{"formula": "Sn3Ge2SiN8", "sg": "R3m", "xc": "DFT-PBEsol", "lowest optical phonon at the zone centre (negative if imaginary) [cm⁻¹]": 90.18}
{"formula": "Pb3Ge5 (lead germanide)", "sg": "R3m", "xc": "PET-MAD-S 1.6 (machine-learned potential)", "lowest optical phonon at the zone centre (negative if imaginary) [cm⁻¹]": 20.84}
{"formula": "In4S3SeTe2", "sg": "R3m", "xc": "rVV10", "lowest optical phonon at the zone centre (negative if imaginary) [cm⁻¹]": -101.6}
{"formula": "VTiCN", "sg": "R3m", "xc": "DFT-HSE06", "lowest optical phonon at the zone centre (negative if imaginary) [cm⁻¹]": 194.9}
{"formula": "intermetallic NbAuAl2", "sg": "P4/mmm", "case": "+1% equibiaxial strain in (100)", "xc": "PET-OMat-S (machine-learned potential)", "lowest optical phonon at the zone centre (negative if imaginary) [cm⁻¹]": 92.11}
{"formula": "PbSi3 (lead silicide)", "sg": "P-4m2", "xc": "DFT-r2SCAN", "remark": "metallic, and in good metals electrons carry most of the heat; the lattice part leaves out scattering by electrons, so may be too high", "lowest optical phonon at the zone centre (negative if imaginary) [cm⁻¹]": 85.62, "mean lattice thermal conductivity at 300 K [W/(m K)]": 40.22, "lattice thermal conductivity across the c axis at 300 K [W/(m K)]": 45.19, "mean lattice thermal conductivity at 300 K with a single isotope of each element [W/(m K)]": 41.54}
{"formula": "Na3HF2", "sg": "Immm", "case": "+1.6% uniaxial strain parallel to [001]", "xc": "DFT-r2SCAN", "lowest optical phonon at the zone centre (negative if imaginary) [cm⁻¹]": 154.3, "mean electronic relative permittivity": 2.090, "long-wavelength refractive index (mean over directions)": 1.446}
{"formula": "CoSi (cobalt monosilicide)", "sg": "Immm", "case": "at the lattice parameters of RuSi", "xc": "DFT-PBEsol", "remark": "doubtful: differences from other cells or methods may come from unequal k-meshes, smearings or other settings", "lowest optical phonon at the zone centre (negative if imaginary) [cm⁻¹]": 162.9}
{"formula": "Zr2Te3SeCl4", "sg": "Cm", "case": "sheared by +4.5% between the [100] and [010] axes", "xc": "PET-MAD-S 1.6 (machine-learned potential)", "lowest optical phonon at the zone centre (negative if imaginary) [cm⁻¹]": 42.41}
{"formula": "intermetallic NiAg3In2", "sg": "P-3m1", "xc": "HISS", "lowest optical phonon at the zone centre (negative if imaginary) [cm⁻¹]": 51.80}
{"formula": "intermetallic Ti2Ni", "sg": "I4/mmm", "case": "-1.2% equibiaxial strain in (001)", "xc": "EAM (force field)", "lowest optical phonon at the zone centre (negative if imaginary) [cm⁻¹]": 206.9}
{"formula": "intermetallic Y3Ru2Ni", "sg": "P4/mmm", "case": "+2% (110) biaxial strain, out-of-plane dimension fixed", "xc": "DFT-HSE06", "lowest optical phonon at the zone centre (negative if imaginary) [cm⁻¹]": 59.13}
{"formula": "CaTiB4 (calcium titanium boride)", "sg": "P6/mmm", "xc": "SevenNet-0 (machine-learned potential)", "lowest optical phonon at the zone centre (negative if imaginary) [cm⁻¹]": 202.3}
{"formula": "D022 VNi3", "case": "-0.75% equibiaxial strain in (001)", "xc": "DFT-r2SCAN", "lowest optical phonon at the zone centre (negative if imaginary) [cm⁻¹]": 215.7}
{"formula": "HfZrAsP", "sg": "P63mc", "xc": "PET-OMat-S (machine-learned potential)", "lowest optical phonon at the zone centre (negative if imaginary) [cm⁻¹]": 79.52}
{"formula": "intermetallic Y6Cd2AlIn3", "sg": "I4mm", "xc": "DFT-PBEsol", "lowest optical phonon at the zone centre (negative if imaginary) [cm⁻¹]": 52.58}